With r²SCAN, we obtain for AlGa<sub>4</sub>P<sub>5</sub> in No. 119 a lowest Γ-point phonon frequency excluding acoustic modes (imaginary reported as negative) of 81.32 cm-1, a Tr(κ<sub>L</sub>)/3 at 300 K of 50.22 W/(m·K), a κ<sub>lat</sub> ⊥ c at 300 K of 58.35 W/(m·K) and a lattice thermal conductivity (κ<sub>xx</sub> + κ<sub>yy</sub> + κ<sub>zz</sub>)/3 at 300 K with one isotope per element of 52.38 W/(m·K).